Simulation summary

r2SCAN meta-GGA predicts that PbSiH2F8 (space group C2/m) has a r²SCAN bandgap excluding SOC of 5.37 eV. r2SCAN meta-GGA predicts that BaIn<sub>2</sub>Sn<sub>3</sub> (space group P6/mmm) has a C<sub>abs</sub>/V of a small sphere in water (400–700 nm) of 13 μm²/μm³ and a C<sub>abs</sub>/V of a small sphere in water (700–1350 nm) of 2.6 μm²/μm³. r2SCAN meta-GGA predicts that N<sub>7</sub>P<sub>4</sub>Tl (space group Pmn2<sub>1</sub>) has a m<sub>h</sub>* along a of 0.93 m₀, a m<sub>h</sub>* along b of 1.5 m₀ and a m<sub>h</sub>* (∥ c) of 4.7 m₀. r2SCAN meta-GGA predicts that AlAu<sub>6</sub>SiSr<sub>2</sub> (space group R-3m) has a shortest Au–Si bond length of 2.43 Å, a shortest Au–Al bond length of 2.53 Å and a shortest Sr–Au bond length of 3.46 Å. r2SCAN+U predicts that F<sub>12</sub>Mn<sub>3</sub>NaRb<sub>2</sub> (space group P-1) has a mean Rb Bader volume of 27.0 Å³, a mean Na Bader volume of 8.1 Å³, a mean Mn Bader volume of 7.6 Å³ and a mean F Bader volume of 15.1 Å³. r2SCAN meta-GGA gives AlCaMg<sub>2</sub> (space group Cmcm) a Re(ε) at 633 nm of -17 and an imaginary dielectric function ε<sub>2</sub>(633 nm) of 26. r2SCAN meta-GGA gives BSe (boron monoselenide) (space group R-3m) a r²SCAN bandgap excluding SOC of 2.08 eV. r2SCAN meta-GGA predicts that AgIr<sub>4</sub>Sc<sub>5</sub> (space group P4/mmm) has a shear modulus of elasticity of 70.5 GPa, an elastic modulus (E) of 182 GPa, a Poisson coefficient of 0.29, a calculated density of 10.6 g/cm^3, a bulk modulus of elasticity of 145 GPa and a universal elastic anisotropy index of 0.06.